monoclinic HfO2 (P21/c), complex of interstitial Cu and Hf-site Al, charge +1, spin 1/2, about C1 symmetry, nucleus: O with 1 Cu at 1.90 Å, 1 Al at 2.13 Å and 2 Hf at 2.18 to 2.25 Å, 1.9 Å from the atom with the most spin
functional: HSE06
¹⁷O A_iso: -32.1 MHz
anisotropic part b of the ¹⁷O hyperfine interaction (A∥ = a_iso + 2b): -17.1 MHz
e²qQ/h for ¹⁷O: -3.19 MHz
asymmetry parameter η: 0.73
local spin population from Voronoi analysis: 0.094 electrons
site-projected net spin of s character (PAW sphere): 0.004 electrons

α-Al2O3 (R-3c), Ga on Al's site next to Y on Al's site, charge +1, spin 1/2, about C1 symmetry, nucleus: O with 3 Al at 1.87 to 2.00 Å, with the most spin
functional: DD-PBE0 on HSE06 geometries
¹⁷O A_iso: -51.8 MHz
anisotropic part b of the ¹⁷O hyperfine interaction (A∥ = a_iso + 2b): -116 MHz
e²qQ/h for ¹⁷O: -12.5 MHz
local spin population from Voronoi analysis: 0.731 electrons

wurtzite ZnO (P63mc), Pt on Zn's site, charge -1, spin 1/2, about Cs symmetry, nucleus: O with 4 Zn at 1.94 to 1.99 Å, 3.18 Å from the atom with the most spin
functional: HSE06
¹⁷O A_iso: -14.6 MHz
anisotropic part b of the ¹⁷O hyperfine interaction (A∥ = a_iso + 2b): -1.93 MHz
e²qQ/h for ¹⁷O: 0.61 MHz
asymmetry parameter η: 0.35
local spin population from Voronoi analysis: 0.014 electrons
site-projected net spin of s character (PAW sphere): 0.002 electrons

rutile GeO2 (P42/mnm), F on O's site next to a vacancy of O, charge 0, spin 1/2, about C2v symmetry, nucleus: O with 3 Ge at 1.87 to 1.92 Å, 3.48 Å from the atom with the most spin, mean of 4 alike
functional: HSE06
¹⁷O A_iso: -2.46 MHz
anisotropic part b of the ¹⁷O hyperfine interaction (A∥ = a_iso + 2b): -0.22 MHz
e²qQ/h for ¹⁷O: 7.97 MHz
asymmetry parameter η: 0.06
local spin population from Voronoi analysis: 0.001 electrons

monoclinic ZrO2, complex of an O vacancy and Zr-site Ga, charge +2, spin 1/2, on the O site with 3 Zr at a mean 2.09 Å, about C1 symmetry, nucleus: O with 1 Ga at 1.97 Å and 2 Zr at 2.18 to 2.68 Å, with the most spin
functional: r2SCAN on HSE06 geometries
remark: in a test radical the isotropic part was over 25% off the all-electron value
¹⁷O A_iso: -97.6 MHz
anisotropic part b of the ¹⁷O hyperfine interaction (A∥ = a_iso + 2b): -117 MHz

HfSiO4 (I41/amd), P on Si's site next to Ti on Hf's site, charge -3, spin 1, about C1 symmetry, nucleus: O with 1 Si at 1.61 Å, 1 Hf at 2.06 Å and 1 Ti at 2.24 Å, 2.24 Å from the atom with the most spin
functional: PBEsol on HSE06 geometries
¹⁷O A_iso: -2.23 MHz
anisotropic part b of the ¹⁷O hyperfine interaction (A∥ = a_iso + 2b): -0.73 MHz
e²qQ/h for ¹⁷O: -3.01 MHz
local spin population from Voronoi analysis: 0.022 electrons

rutile SnO2 (P42/mnm), Ni on Sn's site, charge +1, spin 1/2, about C2v symmetry, nucleus: O with 1 Ni at 1.85 Å and 2 Sn at 2.11 Å, 3.78 Å from the atom with the most spin
functional: r2SCAN on HSE06 geometries
remark: in a test radical the isotropic part was over 25% off the all-electron value
¹⁷O A_iso: 0.22 MHz
anisotropic part b of the ¹⁷O hyperfine interaction (A∥ = a_iso + 2b): 5.39 MHz

zircon (ZrSiO4), complex of interstitial H and Zr-site La, charge +2, spin 1, about C1 symmetry, nucleus: O with 1 Si at 1.66 Å and 2 Zr at 2.23 to 2.31 Å, 7.93 Å from the atom with the most spin
functional: PBEsol on HSE06 geometries
remark: the defect's images may have set the spin's place
¹⁷O A_iso: -18.9 MHz
anisotropic part b of the ¹⁷O hyperfine interaction (A∥ = a_iso + 2b): -28.4 MHz
e²qQ/h for ¹⁷O: -3.87 MHz
local spin population from Voronoi analysis: 0.358 electrons

MgO (Fm-3m), Hg on Mg's site, charge +2, spin 1, about Oh symmetry, nucleus: O with 5 Mg at 2.13 to 2.16 Å and 1 Hg at 2.15 Å, 2.15 Å from the atom with the most spin, mean of 6 alike
functional: PBEsol on HSE06 geometries
¹⁷O A_iso: -14.7 MHz
anisotropic part b of the ¹⁷O hyperfine interaction (A∥ = a_iso + 2b): -17.5 MHz
e²qQ/h for ¹⁷O: -6.38 MHz
local spin population from Voronoi analysis: 0.213 electrons

rutile (TiO2), Ti-site vanadium, charge -1, spin 1, about D2h symmetry, nucleus: O with 2 Ti at 1.89 to 1.92 Å and 1 V at 2.01 Å, 2.01 Å from the atom with the most spin, mean of 4 alike
functional: r2SCAN on HSE06 geometries
remark: in a test radical the isotropic part was over 25% off the all-electron value
¹⁷O A_iso: 1.72 MHz
anisotropic part b of the ¹⁷O hyperfine interaction (A∥ = a_iso + 2b): -1.03 MHz

HfZrO4 (Pc), complex of O-site F and Hf-site Al, polar orthorhombic phase, Hf and Zr in alternate (001) planes, charge +1, spin 1/2, on the O site with 2 Hf and 1 Zr at a mean 2.11 Å, about C1 symmetry, nucleus: O with 2 Zr at 2.04 to 2.16 Å and 1 Hf at 2.05 Å, 2.7 Å from the atom with the most spin
functional: r2SCAN on HSE06 geometries
remark: a lower, rearranged state exists; in a test radical the isotropic part was over 25% off the all-electron value
¹⁷O A_iso: -14.5 MHz
anisotropic part b of the ¹⁷O hyperfine interaction (A∥ = a_iso + 2b): -8.76 MHz

cubic Y2O3 (Ia-3), Zr on Y's site next to a vacancy of O, charge 0, spin 1/2, on the Y site with 6 O at a mean 2.28 Å, about C1 symmetry, nucleus: O with 1 Zr at 2.14 Å and 3 Y at 2.24 to 2.30 Å, 2.14 Å from the atom with the most spin
functional: DD-PBE0 on HSE06 geometries
¹⁷O A_iso: -4.57 MHz
anisotropic part b of the ¹⁷O hyperfine interaction (A∥ = a_iso + 2b): -3.93 MHz
local spin population from Voronoi analysis: 0.056 electrons

quartz (SiO2) (P3221), complex of Si-site Mg and Si-site Mg, charge -1, spin 1/2, about C1 symmetry, nucleus: O with 1 O at 1.32 Å and 1 Si at 1.70 Å, 1.32 Å from the atom with the most spin
functional: HSE06
¹⁷O A_iso: -28.2 MHz
anisotropic part b of the ¹⁷O hyperfine interaction (A∥ = a_iso + 2b): -49.8 MHz
e²qQ/h for ¹⁷O: -13.7 MHz
asymmetry parameter η: 0.31
local spin population from Voronoi analysis: 0.261 electrons
site-projected net spin of s character (PAW sphere): 0.005 electrons

monoclinic Ga2O3, complex of Ga-site Fe and Ga-site Ca, charge +1, spin 3/2, on the Ga site with 6 O at a mean 2.00 Å and the Ga site with 6 O at a mean 2.00 Å, about C1 symmetry, nucleus: O with 1 Fe at 1.87 Å and 2 Ga at 1.89 to 1.93 Å, 1.87 Å from the atom with the most spin
functional: HSE06
remark: the ground state is unsure
¹⁷O A_iso: -6.53 MHz
anisotropic part b of the ¹⁷O hyperfine interaction (A∥ = a_iso + 2b): -4.36 MHz
e²qQ/h for ¹⁷O: 7.46 MHz
asymmetry parameter η: 0.83
local spin population from Voronoi analysis: 0.031 electrons
site-projected net spin of s character (PAW sphere): 0.002 electrons

bixbyite In2O3 (Ia-3), Ir on In's site, charge +1, spin 1/2, on the In site with 6 O at a mean 2.18 Å, about Ci symmetry, nucleus: O with 1 Ir at 2.00 Å and 3 In at 2.22 to 2.29 Å, 2.0 Å from the atom with the most spin, mean of 2 alike
functional: PBEsol on HSE06 geometries
¹⁷O A_iso: -3.12 MHz
anisotropic part b of the ¹⁷O hyperfine interaction (A∥ = a_iso + 2b): -11.2 MHz
e²qQ/h for ¹⁷O: -3.65 MHz
local spin population from Voronoi analysis: 0.074 electrons

Si2N2O (Cmc21), complex of N-site C and Si-site B, charge -1, spin 1/2, about C1 symmetry, nucleus: O with 1 B at 1.49 Å and 1 Si at 1.59 Å, 2.56 Å from the atom with the most spin
functional: PBEsol on HSE06 geometries
¹⁷O A_iso: -11.8 MHz
anisotropic part b of the ¹⁷O hyperfine interaction (A∥ = a_iso + 2b): -5.49 MHz
e²qQ/h for ¹⁷O: -6.04 MHz
local spin population from Voronoi analysis: 0.035 electrons